Within LAK on r2SCAN geometries, an O atom (bonded to 2 In, 1 Ga and 1 Zn; 3.65 Å from the defect) at an O vacancy (charge +2; the missing O was bonded to 2 In and 2 Ga; nearest metals Ga at 2.2 Å, In at 2.3 Å, Ga at 2.3 Å, In at 2.7 Å and Zn at 3.0 Å) in InGaZnO$_{4}$ with an amorphous structure (remark: such values missed their lab check; a learned potential made the glass; includes a lasting rearrangement of the glass) is found to have a quadrupole coupling C_Q of ¹⁷O of -3.08 MHz.